{"compound": "TiNbO4", "space_group": "C2/m", "method": "r2SCAN", "formation energy from the elements [eV per atom]": -3.05}